crystal & symmetry & case & method & result \\
\hline
AlAg & P4$_2$/mmc, #131 & - & r²SCAN & lattice constant a 5.844 angstrom; cell parameter along the c axis 3.843 angstrom; density ρ 6.824 g cm⁻³; mean nearest-neighbor separation 2.796 angstrom \\
CdAuNi$_2$ & P4/mmm, #123 & - & r²SCAN & lattice constant a 4.064 angstrom; cell parameter along the c axis 3.442 angstrom; density ρ 12.46 g cm⁻³; mean nearest-neighbor separation 2.663 angstrom; minimum first-shell distance around Ni 2.663 angstrom; maximum first-shell bond length around nickel 2.874 angstrom \\
Al$_2$GaP$_2$As & P3m1, #156 & ε$_{biax}$ = +0.75% in the (0001) plane & r²SCAN & lattice constant a 3.943 angstrom; cell parameter along the c axis 9.548 angstrom; density ρ 3.365 g cm⁻³; mean nearest-neighbor separation 2.384 angstrom; minimum first-shell distance around As 2.429 angstrom; maximum first-shell bond length around arsenic 2.452 angstrom \\
Al$_3$GaN$_4$ & R3m, #160 & ε$_{biax}$ = +2% in the (0001) plane & r²SCAN & lattice constant a 3.175 angstrom; cell parameter along the c axis 30.29 angstrom; density ρ 3.894 g cm⁻³; mean nearest-neighbor separation 1.904 angstrom; minimum first-shell distance around Ga 1.951 angstrom; maximum first-shell bond length around gallium 1.965 angstrom \\
Cd$_2$MgSeTe$_2$ & Cm, #8 & at a pressure of 8 GPa & r²SCAN & lattice constant a 14.27 angstrom; unit-cell edge length b 4.333 angstrom; cell parameter along the c axis 6.036 angstrom; density ρ 5.723 g cm⁻³; mean nearest-neighbor separation 2.554 angstrom; minimum first-shell distance around Mg 2.444 angstrom \\
Bi$_2$Ba$_2$O$_2$S$_3$ & C2/m, #12 & ε$_{biax}$ = -1.5% in the (100) plane & r²SCAN & lattice constant a 13.76 angstrom; unit-cell edge length b 4.019 angstrom; cell parameter along the c axis 9.691 angstrom; density ρ 6.180 g cm⁻³; mean nearest-neighbor separation 2.435 angstrom; minimum first-shell distance around O 2.064 angstrom \\
MoTiSiC$_3$ & P3m1, #156 & - & r²SCAN & lattice constant a 3.278 angstrom; cell parameter along the c axis 15.60 angstrom; density ρ 4.758 g cm⁻³; mean nearest-neighbor separation 1.953 angstrom \\
AlGaAsSb & R3m, #160 & - & r²SCAN & lattice constant a 4.186 angstrom; cell parameter along the c axis 41.03 angstrom; density ρ 4.694 g cm⁻³; mean nearest-neighbor separation 2.524 angstrom; minimum first-shell distance around Sb 2.599 angstrom; maximum first-shell bond length around antimony 2.670 angstrom \\